When zinc-blende cadmium sulfide is calculated with LDA, the optical birefringence (extraordinary minus ordinary) is 0.000. As measured, CdS (P63mc) has a size of the birefringence of 0.023 (cadmium yellow pigment).
When Sb substituting for S in galena (PbS) (Fm-3m) (1 in 16) is calculated with r2SCAN (remark: doubtful: it includes the strain energy of another functional's geometry), the substitution energy E_sub is 2.30 eV.